Computed values

r²SCAN+rVV10 run on SbOBr [C2/m] finished: mean atomic volume = 23.7 Å³ per atom
r²SCAN run on CaY3Pt4 [No. 139] finished: mean atomic volume = 21.0 Å³ per atom
r²SCAN+rVV10 run on AgPdCl3 [No. 12] finished: mean atomic volume = 22.1 Å³ per atom
r²SCAN+rVV10 run on Sr2IrN [No. 122] finished: mean atomic volume = 26.5 Å³ per atom
r²SCAN run on ZrTi2Al3 [Cmmm] finished: mean atomic volume = 17.2 Å³ per atom
r²SCAN+rVV10 run on FrBS2 [No. 167] finished: mean atomic volume = 31.2 Å³ per atom
r²SCAN+U run on KPu2F11 [No. 72] finished: mean atomic volume = 19.6 Å³ per atom
r²SCAN+rVV10 run on C16H18O3 [No. 4] finished: mean atomic volume = 8.1 Å³ per atom